Computed values

Q: What does r²SCAN+rVV10 give for Nb$_8$HgP$_4$Se$_8$ [P$\bar{6}$m2] (no spin)?
A: The atomic volume is 20.7 Å^3/atom.

Q: What does r²SCAN+rVV10 give for Sn$_2$CaAs$_2$ [R$\bar{3}$m]?
A: The atomic volume is 25.9 Å^3/atom.

Task: estimate the r²SCAN+rVV10 result for WTaSrBaO$_3$N$_3$ [Cc].
Answer: atomic volume 13.9 Å^3/atom

Q: What does r²SCAN+rVV10 give for Sn$_2$Sr$_3$Se$_5$ [C2]?
A: The atomic volume is 29.5 Å^3/atom.

Task: estimate the r²SCAN result for BaZrN2 [P4/nmm].
Answer: atomic volume 18.3 Å^3/atom

Q: What does r²SCAN give for KCo2Al9 [P6/mmm]?
A: The atomic volume is 17.5 Å^3/atom.

Q: What does r²SCAN+rVV10 give for Y$_4$C$_3$ [I$\bar{4}$3d]?
A: The atomic volume is 17.2 Å^3/atom.

Q: What does r²SCAN give for ZrRuSb [F-43m]?
A: The atomic volume is 21.0 Å^3/atom.